| Crystal | System | Theory | Remark | Binding energy (positive if bound) relative to interstitial H 4.7 Å into the amorphous InGaZnO4 (Fermi level at the VBM of amorphous InGaZnO4) [eV] | Binding energy (positive if bound) relative to interstitial H 4.7 Å into the amorphous InGaZnO4 (Fermi level at mid-gap of amorphous InGaZnO4) [eV] |
|---|---|---|---|---|---|
| an O vacancy with added H near the interface of amorphous Al2O3 on amorphous InGaZnO4 | 6.6 Å into the amorphous InGaZnO4 from interface 2 | HSE06 | one site in one model; a lower structure may be missing; the passivant doesn't stay bonded at the defect; includes a wider rearrangement of the stack; not checked against measurements | -0.21 | -0.21 |